At the DFT-LDA level, ordered Zr0.5Ti0.5N in P-6m2 (-0.75% biaxial strain in the (0001) plane) shows a volume of 10.2 A^3/atom. According to r2SCAN meta-GGA, ordered Cd0.5Mg0.5S0.75Te0.25 in P3m1 has a volume of 26.3 A^3/atom. According to DFT (PBEsol), C14 HfAl2 in P6_3/mmc has a volume of 16.9 A^3/atom. According to SevenNet-l3i5 (machine-learned potential), NbRuN2 in P-6 has a volume of 11.3 A^3/atom.